| Compound | Symmetry | System | Functional | Remark | Result |
|---|---|---|---|---|---|
| monoclinic P21/c HfO2 doped with 25% Ge on the cation sites | - | cell and ions relaxed to zero stress, single Hf24Ge8O64 SQS cell | r2SCAN | not checked against measurements; the monoclinic phase is strongly distorted | shortest axis of the pseudocubic unit cell 4.986 angstrom; pseudocubic lattice parameter bpc, with apc ≤ bpc ≤ cpc 5.024 angstrom; length of the longest pseudocubic cell edge 5.364 angstrom |
| Lu3NiGa5 | P-62m | r2SCAN structure | LAK | - | areal ballistic conductance for transport normal to the (0001) plane 0.258 ×10¹⁵ S/m²; areal ballistic conductance for transport normal to the (10-10) plane 0.254 ×10¹⁵ S/m²; areal ballistic conductance for transport normal to the (11-20) plane 0.248 ×10¹⁵ S/m²; areal ballistic conductance for transport normal to the (10-11) plane 0.275 ×10¹⁵ S/m² |
| pristine α-Al2O3(0001) | - | surface Al atom (bonded to 3 O, and to Cl of the adsorbate; 0.3 Å above the adsorbate-free surface's top heavy atom) beside intact adsorbed MoOCl4, adsorbed at a surface density of 0.73 × 10¹⁴ per cm² | PBEsol ΔSCF on r²SCAN+rVV10 geometries | its lab check passed, but had no case like this; partly dissociated, with a bond stretched by over 18%; a bond of the surface opens | Al 2p3/2 CLS relative to the substrate component 0.12 eV |
| NiAl | Pm-3m, #221 | constant hydrostatic P = 8 GPa, tension ∥ [111], other σij relaxed, σ and ε referenced to the state under P alone | r2SCAN | past the first instability in r2SCAN | strain perpendicular to both the pulling direction and [1-10] at 15% axial extension -3.1 %; strain perpendicular to both the pulling direction and [1-10] at 17.5% axial extension -3.6 %; strain perpendicular to both the pulling direction and [1-10] at 20% axial extension -4.1 %; strain perpendicular to both the pulling direction and [1-10] at 22.5% axial extension -4.6 %; strain perpendicular to both the pulling direction and [1-10] at 25% axial extension -5.1 %; strain perpendicular to both the pulling direction and [1-10] at 27.5% axial extension -5.6 % |
| beta-Si3N4 | - | As in an interstitial position | r2SCAN | - | Bader charge on As for defect charge state q = +3 1.20 e; Bader charge on As for defect charge state q = +2 0.84 e; Bader charge on As for defect charge state q = +1 0.35 e; Bader charge on As for defect charge state q = 0 -0.12 e; Bader charge on As for defect charge state q = -1 -0.70 e; Bader charge on As for defect charge state q = -3 -1.53 e |
| monoclinic (P21/c) HfO2 with Ti on 25% of the cation sites | - | stress-free, one quasi-random Hf24Ti8O64 cell | PBEsol | - | average clamped static dielectric constant 22.5; lowest principal low-frequency permittivity at constant strain, electronic plus ionic 17.1; intermediate principal low-frequency dielectric constant at constant strain, ionic plus electronic 23.2; highest principal component of the static clamped-strain permittivity 27.1 |
| gas-phase reaction Zn(OEt)2 + NH3 → Zn(NH2)(OEt) + EtOH | - | - | ωB97M(2)//PBE0-D3(BJ) | not checked against measurements | enthalpy of reaction at 298 K 16.4 kJ/mol |
| H2S adsorbate on the clean (111) surface of gold | - | molecular adsorbate, areal density 0.86 nm⁻² | r²SCAN+rVV10 | the real surface's reconstruction is left out | shortest S-Au bond length between adsorbate and surface 2.65 angstrom; largest Δr(S–H) upon adsorption 0.005 angstrom |
| diamond cubic Si | - | Zn–Fe complex (Zn(Si)–Fe(i)), charge 0, spin 2, about Cs symmetry, nucleus: Si with 4 Si at 2.34 to 2.36 Å, 4.81 Å from the atom with the most spin, mean of 2 alike | r²SCAN on HSE06 geometries | - | spin-up minus spin-down electron count in the atom's Voronoi cell 0.041 electrons |
| gas-phase reaction Al(CH3)3 + Si(OH)(OSiH3)3 → Al(OSi(OSiH3)3)(CH3)2 + CH4 | - | second reactant: a molecular model of a lone silanol; surface modeled: silica | r²SCAN-D4//ωB97X-D3(BJ) | not checked against measurements | ΔH‡(298 K) relative to separated reactants on the singlet surface -45.2 kJ/mol |
| bare W(110) vs. amorphous Si3N4 (4.3 nm⁻² NH2, 4.3 nm⁻² NH) | - | initial uptake of HfI4 after the inhibitor acetylacetone (enol) (100 Pa; a full layer wherever it stays), precursor pressure of 10 Pa | transition-state theory on r²SCAN+rVV10 (no better than guessing on published processes) | this method missed its lab check on sticking probabilities; first steps on ideal surfaces, not a film's selectivity; one patch of a glass that a learned potential made; the limits are for a further step that takes 1 s or no time; the slab has a lower form; this approach missed its lab check on selectivity; uptake on Si3N4 may be too high | lower bound on log10(r_uptake on W(110) / r_uptake on Si3N4) at 250 °C -16.7; lower bound on log10(r_uptake on W(110) / r_uptake on Si3N4) at 350 °C -16.8; upper end of the range of log10(rate on W(110) / rate on Si3N4) for uptake at 250 °C -15.5; upper end of the range of log10(rate on W(110) / rate on Si3N4) for uptake at 350 °C -13.9 |
| CH3C(CH)O adsorbed on the Ir (211) facet | - | - | RPBE//rev-vdW-DF2 | the same calculation in rev-vdW-DF2 missed its lab check | energy of formation from CH4(g), H2O(g) and H2(g) 2.95 eV |
| polar orthorhombic (Pca2_1) HfO2, Y on 12.5% of cation sites, Si on 6.25% of cation sites, compensating O vacancies on 3.12% of O sites | - | zero pressure, single Hf26Y4Si2O62 SQS realization, lowest switching path found with all atoms free to move independently, 32 f.u. | r²SCAN+rVV10 | the polar phase is strongly distorted | average volume per cation in the transition-state structure 33.77 Å^3; calculated energy gap (at the transition state) 4.39 eV |
| AlCl3 adsorbed on hydroxylated bixbyite In2O3(111), with 3.4 bridging OH per nm² | - | coverage 0.56 per nm², reacted: split into AlCl2 (on O) and Cl (on In), 1 Al-Cl bond opened | HSE06-D3//r²SCAN+rVV10 | not checked against measurements; counts from the monomer, though the vapour can be largely dimers; other products may be lower | adsorption energy of the reacted state relative to the gas-phase molecule (negative if exothermic) -4.03 eV |
| gas-phase ion-pair formation e⁻ + Ru(allyl)2(CO) → Ru(allyl)(CO)⁺ + allyl⁻ + e⁻ | - | - | B2GP-PLYP-D3(BJ)//ωB97X-D3(BJ) | not checked against measurements | thermochemical reaction threshold ΔE(0 K) 9.61 eV |
| low-density amorphous InGaZnO4 (5.24 g/cm³) | - | O atom (neighbours Ga at 1.86 Å (which has 3 O), Ga at 1.88 Å (4 O), In at 2.08 Å (5 O); 2.97 Å from the defect) at an O vacancy (charge +1; the missing O was bonded to 2 In and 1 Ga; nearest metals Ga at 1.8 Å, In at 2.3 Å, In at 2.4 Å, Ga at 3.2 Å and In at 3.4 Å) | LAK on r²SCAN geometries | not checked against measurements; a learned potential made the glass; this form is never the stable one in HSE06 | isotropic component of the ¹⁷O hyperfine tensor -43.5 MHz; principal ¹⁷O HFCC (smallest in magnitude) -35.3 MHz; intermediate-magnitude principal value of the ¹⁷O hyperfine tensor -35.4 MHz; ¹⁷O hyperfine tensor eigenvalue of greatest magnitude -59.7 MHz |